When a Si atom (bonded to 4 F, and to 2 O of the surface) of intact adsorbed SiF4 on amorphous HfO2 surface at a coverage of 6.7 OH per nm² (coverage 0.84 per nm²) is calculated with PBEsol ΔSCF on r2SCAN+rVV10 geometries (remark: not checked against measurements; one small patch, and a learned potential made the glass), the ΔBE(Si 2p3/2) vs. gas-phase SiF4 (reference Si bonded to 4 F) is -3.94 eV.
We ran HSE06 ΔSCF on r2SCAN+rVV10 geometries on a Si atom (in SiH2; bonded to 2 H, and to O and Si of the surface) of reacted SiH2 (turned into H3OSi (with OH from the slab, on Si)) on hydroxylated α-cristobalite SiO2(101) (single silanols, 4.9 OH/nm²) (coverage 0.61 per nm²) (remark: not checked against measurements; other products may be lower) and found that its ΔBE(Si 2p3/2) vs. gas-phase SiH2 (reference Si bonded to 2 H) is -1.46 eV.
When a Si atom (bonded to 2 H and 2 I, and to O of the surface) of intact adsorbed SiH2I2 on Ir(111), with a quarter layer of O in fcc hollows (2×2) (coverage 0.98 per nm²) is calculated with RPBE ΔSCF on r2SCAN+rVV10 geometries (remark: not checked against measurements; at best metastable, as a reacted form is lower), the binding-energy shift ΔEB of the Si 2p3/2 level from that of Si bound to 2 H and 2 I in gaseous SiH2I2 after addition of the adsorbate-free surface's work function φ is -1.82 eV.
When a Si atom (bonded to 4 F, and to 2 O of the surface) of intact adsorbed SiF4 on bare amorphous InGaZnO4 (coverage 0.86 per nm²) is calculated with HSE06 ΔSCF on r2SCAN+rVV10 geometries (remark: not checked against measurements; one small patch, and a learned potential made the glass), the ΔBE(Si 2p3/2) vs. gas-phase SiF4 (reference Si bonded to 4 F) is -2.56 eV.
We ran PBEsol ΔSCF on r2SCAN+rVV10 geometries on a Si atom (in Cl3Si; bonded to 3 Cl, and to N of the surface) of reacted SiCl4 (split into Cl3H2NSi (with NH2 from the slab, with no bond to the surface) and Cl (on Al)) on AlN(0001) with 75% NH2 and 25% NH3 on the top-layer Al sites (coverage 1.00 per nm²) (remark: not checked against measurements; the slab has an unscreened polarization field; other products may be lower) and found that its ΔBE(Si 2p3/2) vs. gas-phase SiCl4 (reference Si bonded to 4 Cl) is -2.55 eV.
We ran HSE06 ΔSCF on r2SCAN+rVV10 geometries on a Si atom (bonded to 3 H) of intact adsorbed SiH2 on Si(100)-(2×1), with one H on each dimer atom (coverage 0.85 per nm²) (remark: not checked against measurements; at best metastable, as a reacted form is lower) and found that its ΔBE(Si 2p3/2) vs. gas-phase SiH2 (reference Si bonded to 2 H) is -4.06 eV.
We ran PBEsol ΔSCF on r2SCAN+rVV10 geometries on a Si atom (in Cl5Si2; bonded to 3 Cl and Si) of the adsorbed product of the step O-H* + Si2Cl6 → O-Si(SiCl3)Cl2* + HCl (SiCl3 = trichlorosilyl) on hydroxylated α-Al2O3 (0001) facet with bridge-bonded OH at a surface concentration of 15.3/nm² (coverage 0.73 per nm²) (remark: not checked against measurements; the product may have lower forms) and found that its Si 2p3/2 CLS vs. the Si site with 3 Cl and one Si as bonded neighbors in gas-phase Si2Cl6 is -3.18 eV.
We ran RPBE ΔSCF on r2SCAN+rVV10 geometries on a Si atom (in F3Si; bonded to 3 F, and to W of the surface) of reacted SiF4 (split into F3Si (on W) and F (on W)) on pristine tungsten (110) substrate (coverage 0.88 per nm²) (remark: not checked against measurements; other products may be lower) and found that its ΔBE(Si 2p3/2) vs. Si bonded to 4 F in gas-phase SiF4, after adding the work function Φ of the adsorbate-free surface is -5.13 eV.
When a Si atom (bonded to 2 N and 2 C) of intact adsorbed SiMe2(NMe2)2 on pristine ruthenium (0001) substrate (coverage 0.99 per nm²) is calculated with PBEsol ΔSCF on r2SCAN+rVV10 geometries (remark: not checked against measurements; the hole is probably overscreened in this small cell), the core-level Si 2p3/2 binding-energy shift (relative to Si bonded to 2 N and 2 C in gaseous SiMe2(NMe2)2, after adding the adsorbate-free surface's work function) is 1.05 eV.
When a Si atom (bonded to 2 F, and to 2 Ni of the surface) of intact adsorbed SiF2 on clean (110) surface of NiAl (coverage 1.08 per nm²) is calculated with PBEsol ΔSCF on r2SCAN+rVV10 geometries (remark: not checked against measurements), the ΔBE(Si 2p3/2) vs. Si bonded to 2 F in gas-phase SiF2, after adding the work function Φ of the adsorbate-free surface is -4.43 eV.
We ran r2SCAN ΔSCF on r2SCAN+rVV10 geometries on a Si atom (in C6H15NSi; bonded to H and N, and to 3 Co of the surface) of reacted SiH3(NiPr2) (split into C6H15NSi (on Co) and 2 × H (on Co)) on pristine cobalt (0001) substrate (coverage 1.19 per nm²) (remark: not checked against measurements; other products may be lower) and found that its Si 2p3/2 binding energy shift relative to Si bonded to 3 H and N in gas-phase SiH3(NiPr2), with the work function of the adsorbate-free surface added is -1.68 eV, its initial-state part of the Si 2p3/2 shift (relative to Si bonded to 3 H and N in gaseous SiH3(NiPr2), after adding the adsorbate-free surface's work function) is 1.65 eV and its final-state (screening) part of the Si 2p3/2 shift (relative to Si bonded to 3 H and N in gaseous SiH3(NiPr2), after adding the adsorbate-free surface's work function) is -3.33 eV.
When a Si atom (bonded to 3 H and N; Si-N 1.75 Å) of intact adsorbed trisilylamine on Mo(110), with half a layer of O in threefold hollows (2×1) (coverage 0.89 per nm²) is calculated with r2SCAN ΔSCF on r2SCAN+rVV10 geometries (remark: not checked against measurements; at best metastable, as a reacted form is lower), the Si 2p3/2 binding energy shift relative to Si bonded to 3 H and N in gas-phase SiH3(NSi2H6), with the work function of the adsorbate-free surface added is -0.78 eV, the initial-state part of the Si 2p3/2 shift (relative to Si bonded to 3 H and N in gaseous SiH3(NSi2H6), after adding the adsorbate-free surface's work function) is 0.90 eV and the final-state (screening) part of the Si 2p3/2 shift (relative to Si bonded to 3 H and N in gaseous SiH3(NSi2H6), after adding the adsorbate-free surface's work function) is -1.68 eV.
When a Si atom (in C3H9Si; bonded to 3 C, and to N of the surface) of the adsorbed product of the step N-H* + SiMe3(NMe2) → N-SiMe3* + HNMe2 on β-Si3N4(10-10) surface with 4.5 NH2 and 4.5 NH groups per nm² (coverage 0.76 per nm²) is calculated with PBEsol ΔSCF on r2SCAN+rVV10 geometries (remark: not checked against measurements; the product may have lower forms), the chemical shift of the silicon 2p3/2 binding energy relative to Si with one N and 3 C neighbours in N,N-dimethyltrimethylsilylamine vapour is -0.83 eV.
When a Si atom (bonded to 4 H, and to N of the surface) of intact adsorbed SiH4 on clean (100) surface of TiN (coverage 0.86 per nm²) is calculated with r2SCAN ΔSCF on r2SCAN+rVV10 geometries (remark: not checked against measurements), the ΔBE(Si 2p3/2) vs. Si bonded to 4 H in gas-phase SiH4, after adding the work function Φ of the adsorbate-free surface is -2.92 eV, the silicon 2p3/2 chemical shift (initial-state part, relative to silicon bonded to 4 H in SiH4 vapour, after adding the work function of the surface without adsorbates) is 0.17 eV and the screening contribution to the Si 2p3/2 binding energy shift with respect to Si bound to 4 H in gaseous SiH4, with the work function of the adsorbate-free surface added is -3.09 eV.
When a Si atom (in C2H6ClSi; bonded to 2 C and Cl, and to Si of the surface) of reacted SiMe2Cl2 (split into C2H6ClSi (on Ni and Si) and Cl (on Si)) on bare NiSi(010), in the setting Pnma, whose b is the shortest axis (coverage 0.89 per nm²) is calculated with RPBE ΔSCF on r2SCAN+rVV10 geometries (remark: not checked against measurements; the thin slab distorts; the surface is metastable, as it has a lower form; other products may be lower), the core-level Si 2p3/2 binding-energy shift (relative to Si bonded to 2 C and 2 Cl in gaseous SiMe2Cl2, after adding the adsorbate-free surface's work function) is -2.75 eV.
We ran RPBE ΔSCF on r2SCAN+rVV10 geometries on a Si atom (bonded to 3 H and N) of intact adsorbed SiH3(NiPr2) on clean (110) surface of RuAl (coverage 1.00 per nm²) (remark: not checked against measurements; at best metastable, as a reacted form is lower; the hole is probably overscreened in this small cell; a charge-transfer final state, so the main line may lie higher) and found that its Si 2p3/2 binding energy shift relative to Si bonded to 3 H and N in gas-phase SiH3(NiPr2), with the work function of the adsorbate-free surface added is -0.63 eV.